Computed values

1. NpSc₂K₂O₆ (C2/m, No. 12): r2SCAN volume 16.1 A^3/atom
2. NpLiCs₂I₆ (R-3m, No. 166): r2SCAN+U opposite-spin valence band edge below the VBM 0.60 eV, fully spin-polarised energy range at the bottom of the conduction band 0.79 eV
3. Al₁₂InMg₁₆ (Cm, No. 8): r2SCAN formation enthalpy -0.02 eV per atom
4. InAu₄La₂Si₃ (P-4m2, No. 115): r2SCAN closest Au–Si contact distance 2.44 Å, closest Au–In contact distance 2.72 Å, closest La–Si contact distance 3.30 Å
5. Mn₃CuO₈ (R-3m, No. 166): r2SCAN+U+rVV10 solar absorptance of an opaque sample 73 %, fraction of daylight transmitted by a 10-nm-thick film 66 %, hyperbolic window width 0.09 eV, average imaginary part of the interband relative permittivity (800–2500 nm) 4.0
6. NiLi₂O₃ (C2/m, No. 12): r2SCAN+U shifted to the HSE06 gap photon energy hν at the 1 per micron onset of direct absorption 3.22 eV, computed E_onset − E_g 0.34 eV, photon energy hν at the 10 per micron onset of direct absorption 3.28 eV, linear absorption coefficient (direct transitions, 589 nm) 0.00 per μm, limiting efficiency of a 0.5-micrometre-thick solar cell based on the direct absorption spectrum 2.5 %
7. BiMg₂SrSb (P3m1, No. 156): r2SCAN+rVV10 energy above hull (E_hull) 2 meV atom⁻¹, E_coh 3.02 eV per atom, ρ_calc 5.03 g cm⁻³, formation enthalpy with spin-orbit coupling -0.827 eV per atom
8. Mn4GeSiC2 (P-6m2): r2SCAN Re(ε) at 633 nm 6.8, imaginary part of the relative permittivity at 633 nm 31
9. MnLiK₂H₆ (P-3m1, No. 164): r2SCAN Θ_CW 0.32 K
10. Ba₃As₂P₄O₁₆ (C2/c, No. 15): r2SCAN energy offset between the first and second valence bands 0.00 eV
11. SrLa3O4Se3 (Amm2): r2SCAN PDOS(E_F) of strontium 4d orbitals per eV per atom of Sr 0.014, PDOS(E_F) of lanthanum 5d orbitals per eV per atom of La 0.021, PDOS(E_F) of lanthanum 4f orbitals per eV per atom of La 0.009, PDOS(E_F) of oxygen 2p orbitals per eV per atom of O 0.014, PDOS(E_F) of selenium 4p orbitals per eV per atom of Se 0.46
12. Pt₃LiB (P-62m, No. 189): r2SCAN shear elastic modulus 53.0 GPa, Young's modulus (Y) 146 GPa, Poisson ratio 0.38, ρ_calc 14.5 g cm⁻³, K 194 GPa, universal anisotropy index (5G_V/G_R + K_V/K_R − 6) 2.1